Simulation summary

Within PET-OMAD-S (machine-learned potential), Ga1 Li1 Rh1 Zn1 in Pm (1/1 SL) is found to have a bulk modulus of 106 GPa.

Within MACE-MPA-0 (machine-learned potential), Au2MnRhS4 in P2 (1 + 1 superlattice) is found to have a bulk modulus of 63 GPa.

Within SevenNet-l3i5 (machine-learned potential), Ba2MoWO8 in P2/c (2 + 2 superlattice) is found to have a bulk modulus of 54 GPa.

Within MACE-MPA-0 (machine-learned potential), Gd1 Lu1 O3 in P3m1 (1/1 SL) is found to have a bulk modulus of 152 GPa.

Al1 Cd1 Ga1 Ti1 in Pmmm (1/1 SL) was studied in MACE-MPA-0 (machine-learned potential), where its bulk modulus equals 99 GPa.

Within SevenNet-l3i5 (machine-learned potential), Li1 Na1 S4 Ti2 in P2$_{1}$/m (2/2 SL) is found to have a bulk modulus of 59 GPa.

Within PET-MAD-S 1.6 (machine-learned potential), NbMo2Al in P4/mmm is found to have a bulk modulus of 174 GPa.

Within rev-vdW-DF2, ceria (CeO2) in Fm-3m is found to have a bulk modulus of 172 GPa. As measured, it has a bulk modulus of 220 GPa (fluorite).

Co1 Fe3 Ni1 Pd1 in Pm was studied in PET-OMat-S (machine-learned potential), where its bulk modulus equals 142 GPa.

Within PET-OMat-S (machine-learned potential), Ni6 Pd1 Pt1 in P-6m2 (1/1 SL) is found to have a bulk modulus of 198 GPa.

Co1 Ni1 Pt1 in P-6m2 was studied in MACE-MPA-0 (machine-learned potential), where its bulk modulus equals 215 GPa.

Within PBEsol, Ge1 N2 Sn1 Ti6 in Amm2 (1/1 SL) is found to have a bulk modulus of 163 GPa.